First-principles data

Formula	Space group	Theory	Worst-axis ρ0λ [×10⁻¹⁶ Ω m²]
Mg3Pd3In	R-3m	r2SCAN	13.6
Mg5Zn4Sn	P4/mmm	r2SCAN	10.6
Sc3HfZr2N6	C2/m	r2SCAN	11.4
Mg6MnRh5	Cmmm	r2SCAN	19.5